Computed values

| Compound | Symmetry | Case | experiment | Theory | Remark | Result |
|---|---|---|---|---|---|---|
| intermetallic Ti2NiPt | P4mm, #99 | - | - | SCAN | - | near-Fermi-level density of states (DOS, window half-width ≈ 0.2 eV) 1.180 states/eV per atom; average electron speed at the Fermi level 2.455 10⁵ m/s |
| kesterite Ag2ZnGeS4 | I-4, #82 | - | Ag2ZnGeS4 (phase not stated): formation enthalpy -449.2 kJ/mol, or -0.582 eV/atom (298 K) | DFT (LDA) | doubtful: it includes the strain energy of another functional's geometry | ΔHf -0.4 eV atom⁻¹ |
| Zr3TaN | Pm-3m | on the lattice of Ti3TaN | - | r2SCAN+SOC | - | near-Fermi-level density of states (DOS, window half-width ≈ 0.2 eV) 0.471 states/eV per atom |
| BaPbTe2 (barium lead telluride) | R-3m, #166 | - | - | DFT (PBEsol) | - | static dielectric constant ε0 26 |
| intermetallic HfPdGa | P-6m2, #187 | - | - | DFT (r2SCAN) | doubtful | average electron speed at the Fermi level 4.463 10⁵ m/s |
| fluorite-type PtSn2 | Fm-3m | - | - | PET-OMAD-S (machine-learned potential) | - | lowest optical-branch frequency at the BZ center (negative for an imaginary mode) 128.3 1/cm |
| HfTi2S3Se2Te | Cm, #8 | - | - | r2SCAN+D3(BJ) | - | near-Fermi-level density of states (DOS, window half-width ≈ 0.4 eV) 0.290 states/eV per atom; highest Gamma-point phonon wavenumber of the calculated cell 335.4 1/cm; energy relative to the composition-weighted average of Hf3S3Se2Te and Ti3S3Se2Te in their Cm forms 1.255 meV atom⁻¹ |
| SnGeSi3 | R3m | - | - | PET-MAD-S 1.6 (machine-learned potential) | - | elastic stiffness c44 34.94 GPa; Poisson's ratio from the Hill-averaged bulk and shear moduli 0.262; estimated Vickers hardness (empirical correlation) 6.023 GPa; polycrystalline longitudinal sound velocity 5.621 km/s; aggregate shear-wave velocity VS 3.193 km/s; Debye temperature (elastic) 369.5 K |
| intermetallic AuInSn2 | P4mm, #99 | - | - | DFT (PBEsol) | - | elastic stiffness c13 55.61 GPa; elastic stiffness c33 75.32 GPa; elastic stiffness c44 2.06 GPa; polarization-averaged intraband plasma energy 8.575 eV; intraband plasma energy for polarisation parallel to the basal plane 8.971 eV; c-axis Drude plasma frequency 7.721 eV |
| Ca2IrInN | P4/mmm | - | - | DFT (LDA) | - | V/N 19 Å³ per atom |
| Hf5Se (hafnium selenide) | C2/m, #12 | - | - | DFT (r2SCAN) | - | ΔHf -0.2 eV atom⁻¹ |
| ScAlN2 (scandium aluminum nitride) | R3m, #160 | - | - | DFT (r2SCAN) | without LO-TO splitting | highest phonon wavenumber at q = 0 (without LO–TO splitting) 706 1/cm |
| InScCu2O2Te2 | P4mm, #99 | - | - | BLYP+U | - | V/N 20 Å³ per atom |
| Ba3MgO | Pm-3m | - | - | MS0 | - | ΔHf -1.1 eV atom⁻¹ |
| CuAu-ordered silver indium disulfide | - | - | - | PET-OMat-S (machine-learned potential) | - | ΔHf -0.4 eV atom⁻¹ |
| Ca2CdO3 (calcium cadmium oxide) | Immm, #71 | - | - | DFT (PBEsol) | - | ΔHf -2.4 eV atom⁻¹ |
| CdGe2SeTe2 | P3m1, #156 | - | - | PET-OMat-S (machine-learned potential) | doubtful: it includes the strain energy of another functional's geometry | ΔHf -0.2 eV atom⁻¹ |
| Ba2Au | Amm2 | - | - | DFT (PBEsol) | - | bulk elastic modulus 23 GPa |
| Mg2Cd2Te3S | Pm, #6 | - | - | DFT (PBEsol) | - | reciprocal of the direction-averaged inverse hole effective mass 0.279 m0; arithmetic mean of the Voigt and Reuss shear moduli 8.87 GPa; Young's modulus (Voigt–Reuss–Hill average) 23.37 GPa; highest Gamma-point phonon wavenumber of the calculated cell 312.4 1/cm; energy relative to the composition-weighted average of MgCdTe2 and MgCdS2 in their Pm forms 1.767 meV atom⁻¹; Poisson's ratio from the Hill-averaged bulk and shear moduli 0.318 |
| MnZn3Te4 (manganese zinc telluride) | P-42m, #111 | - | - | revM11 | - | maximum local spin moment 4.536 Bohr magnetons |
| intermetallic MgRh2In | Fm-3m, #225 | - | - | HSEsol | without LO-TO splitting | highest phonon wavenumber at q = 0 (without LO–TO splitting) 294 1/cm |
| RbTlPdF3Br | Pm, #6 | +1% biaxial strain in the (001) plane | - | hybrid DFT (HSE06) | - | calculated E_gap 3.0 eV |
| L12 TaCo3 | - | +0.75% biaxial strain in the (001) plane | - | EAM (force field) | without LO-TO splitting | highest phonon wavenumber at q = 0 (without LO–TO splitting) 284 1/cm |
| intermetallic SrCa3Pb6Ga2 | R3m, #160 | - | - | PET-OMat-S (machine-learned potential) | - | V/N 31 Å³ per atom |